We ran Meep, on r2SCAN+U on Zr4TiO5 (P31m) (gap: own, wavelength: 365, period: 100, width: 30, height: 150) and found that its wire-grid polarisation extinction ratio for 365 nm light is 24.8 dB and its wire-grid polarizer transmittance at 365 nm is 66 %.
When GaV2C MAX phase is calculated with r²SCAN, the net spin moment is 0.0 μ_B/atom.
We ran HSE on YScO3 (Pnma) and found that its calculated bandgap is 6.3 eV. Measurements on YScO3 (amorphous) find a band gap of 6.0 eV (film).
When tetragonal GaBi2S4 (P-4m2, no. 115) is calculated with r2SCAN, from the optical spectrum, the Drude plasma energy ħω_p is 4.58 eV.
When orthorhombic PtCuO2 (Pmmm, no. 47) is calculated with r2SCAN+U (remark: the magnetic order is undecided), the net spin moment is 0.0 μ_B/atom.
When Hf2Zr2CN3 (R-3m) is calculated with r²SCAN, the E_f is -1.7 eV atom⁻¹.
We ran Meep, on r2SCAN with the gap of HSE06 on rhombohedral AlBe8CoFeSi (R3m, no. 160) and found that its wire-grid polarisation extinction ratio for 365 nm light is 54.7 dB and its wire-grid polarizer transmittance at 365 nm is 55 %.
When orthorhombic NbTi4C3N2 (Immm, no. 71) is calculated with anisotropic Eliashberg theory in r2SCAN, the superconducting transition temperature from anisotropic Eliashberg theory in r2SCAN, including any correction for spin-orbit coupling is 7.1 K.
When orthorhombic Sc3AsSe2 (Immm, no. 71) is calculated with r2SCAN with the coupling to phonons, the γ (r2SCAN, with SOC correction if any) is 9.65 mJ/(mol K²).
When tetragonal AlGaAuCuTe4 (I-4, no. 82) is calculated with HSE, the calculated bandgap is 1.2 eV.
When MgBeMn2Ga4Mo3O16 (P63mc) is calculated with HSE, the net spin moment is 0.0 μ_B/atom.
When monoclinic AlHg2AgTe4 (Pc, no. 7) is calculated with HSE, the calculated bandgap is 1.0 eV.